Formula & Space group & Case & Method & Remark & Result \\
\hline
Co3NiCu3 & Imm2 & - & PBEsol+DMFT & - & largest long-lived d-shell local moment in the paramagnetic state 0.901 μ_B; max. instantaneous d moment 1.634 μ_B; quasiparticle mass renormalisation 2.293 \\
GdV4Mn3O12 & Im-3 & - & PBEsol+DMFT & - & largest long-lived d-shell local moment in the paramagnetic state 3.953 μ_B; max. instantaneous d moment 4.017 μ_B \\
antiperovskite Co3SnC & - & substitutional Si impurity at the C site, substitution level 1/7 & PBEsol+DMFT & - & largest long-lived d-shell local moment in the paramagnetic state 0.317 μ_B; max. instantaneous d moment 1.439 μ_B \\
molybdenum(IV) telluride (MoTe2) & P-6m2 & - & PBEsol+DMFT & - & largest long-lived d-shell local moment in the paramagnetic state 0.045 μ_B; max. instantaneous d moment 1.785 μ_B \\
MnSe & P63/mmc & - & PBEsol+DMFT & not the ground state & largest long-lived d-shell local moment in the paramagnetic state 4.004 μ_B; max. instantaneous d moment 4.101 μ_B \\
Zn5NiSe8 & F-43m & - & PBEsol+DMFT & - & largest long-lived d-shell local moment in the paramagnetic state 0.216 μ_B; max. instantaneous d moment 1.130 μ_B; quasiparticle mass renormalisation 1.101 \\
HgMnO3 & R-3 & neutral H interstitial defect, 30 atoms/cell & PBEsol+DMFT & - & largest long-lived d-shell local moment in the paramagnetic state 3.853 μ_B; max. instantaneous d moment 3.948 μ_B \\
SrCrF4 & I4/mcm & substitutional O impurity at the F site, substitution level 1/16 & PBEsol+DMFT & - & largest long-lived d-shell local moment in the paramagnetic state 3.928 μ_B; max. instantaneous d moment 3.965 μ_B \\
Fe3Al2Si & P-3m1 & - & PBEsol+DMFT & - & largest long-lived d-shell local moment in the paramagnetic state 0.318 μ_B; max. instantaneous d moment 1.633 μ_B \\
VRu2Ga & P42/mmc & - & PBEsol+DMFT & - & largest long-lived d-shell local moment in the paramagnetic state 0.149 μ_B; max. instantaneous d moment 1.771 μ_B; quasiparticle mass renormalisation 1.201 \\
L12 MnPt3 & Pm-3m & substitutional Li impurity at the Pt site, substitution level 1/24 & PBEsol+DMFT & - & largest long-lived d-shell local moment in the paramagnetic state 3.866 μ_B; max. instantaneous d moment 3.985 μ_B \\
Ni6Sb & P4/mmm & substitutional Co impurity at the Ni site (site 2 of 3), substitution level 1/24 & PBEsol+DMFT & - & largest long-lived d-shell local moment in the paramagnetic state 1.350 μ_B; max. instantaneous d moment 1.770 μ_B \\
K2MnH6 & Fm-3m & - & PBEsol+DMFT & - & largest long-lived d-shell local moment in the paramagnetic state 3.263 μ_B; max. instantaneous d moment 3.421 μ_B \\
perovskite gadolinium orthochromite & - & - & PBEsol+DMFT & not the ground state & largest long-lived d-shell local moment in the paramagnetic state 2.880 μ_B; max. instantaneous d moment 3.028 μ_B \\
Zr2FePd9 & P4/mmm & neutral missing Pd atom (site 2 of 4), 24 atoms/cell & PBEsol+DMFT & - & largest long-lived d-shell local moment in the paramagnetic state 2.960 μ_B; max. instantaneous d moment 3.043 μ_B \\
MgFe4Sn6 (001) surface & I-42m & 9.5 Å thick film & PBEsol+DMFT & - & largest long-lived d-shell local moment in the paramagnetic state 2.011 μ_B; max. instantaneous d moment 2.410 μ_B \\
Ba2LaFeO6 & Fm-3m & neutral Ba vacancy, 30-atom cell & PBEsol+DMFT & not the ground state & largest long-lived d-shell local moment in the paramagnetic state 2.851 μ_B; max. instantaneous d moment 3.123 μ_B \\
CoC14N2H18O5 & Pm & - & PBEsol+DMFT & - & largest long-lived d-shell local moment in the paramagnetic state 2.868 μ_B; max. instantaneous d moment 2.895 μ_B \\
CrAl8 & I4/mmm & neutral H interstitial defect, 27 atoms/cell & PBEsol+DMFT & - & largest long-lived d-shell local moment in the paramagnetic state 2.666 μ_B; max. instantaneous d moment 3.132 μ_B \\
Y2CoNi3Si3Ge & P-4m2 & - & PBEsol+DMFT & - & largest long-lived d-shell local moment in the paramagnetic state 0.390 μ_B; max. instantaneous d moment 1.427 μ_B; quasiparticle mass renormalisation 1.320 \\
DyMn2Ge2 (100) surface & I4/mmm & 3.9 Å thick film & PBEsol+DMFT & - & largest long-lived d-shell local moment in the paramagnetic state 3.095 μ_B; max. instantaneous d moment 3.342 μ_B \\
ZnFePO5 & P-1 & - & PBEsol+DMFT & - & largest long-lived d-shell local moment in the paramagnetic state 4.695 μ_B; max. instantaneous d moment 4.722 μ_B \\
Fe3Co3Pt & I4mm & - & PBEsol+DMFT & doubtful: the cells may differ in a second way, such as a distortion that only some of them made, so their differences needn't come from the stated change & largest long-lived d-shell local moment in the paramagnetic state 2.517 μ_B; max. instantaneous d moment 2.763 μ_B \\
Nb3Mo2CrN6 & C2/m & - & PBEsol+DMFT & not the ground state & largest long-lived d-shell local moment in the paramagnetic state 0.872 μ_B; max. instantaneous d moment 2.051 μ_B; quasiparticle mass renormalisation 1.458 \\